amorphous InGaZnO$_{4}$ with a low mass density of 5.24 g cm⁻³, O atom (bonded to 2 In and 1 Ga; 3.77 Å from the defect) at an O vacancy (charge +2; the missing O was bonded to 1 Ga and 2 Zn; nearest metals Zn at 1.9 Å, Zn at 2.0 Å, Ga at 2.2 Å, Zn at 3.3 Å and Ga at 3.5 Å) by r²SCAN (remark: not checked against measurements; a learned potential made the glass; without the cell's charged background, about 0.2 eV higher per unit of positive charge; with the core hole its sign may differ) => initial-state O 1s binding energy relative to the average for oxygen in the defect-free film -0.50 eV, initial-state O 1s core-level binding energy shift relative to the same atom in the defect-free structure 0.12 eV